Calculated properties

Task: estimate the GGA-PBEsol result for Sr3SSe2 in P-3m1 (remark: without LO-TO splitting).
Answer: top zone-centre optical mode 231 cm⁻¹

Q: What does GGA-PBEsol give for RbLi2AcBi2 in P-3m1 (remark: without LO-TO splitting)?
A: The top zone-centre optical mode is 329 cm⁻¹.

Task: estimate the GGA-PBEsol result for TiVS3 in P21/m (remark: without LO-TO splitting).
Answer: top zone-centre optical mode 441 cm⁻¹

Q: What does GGA-PBEsol give for SrYCuS3 in P21/m (remark: without LO-TO splitting)?
A: The top zone-centre optical mode is 307 cm⁻¹.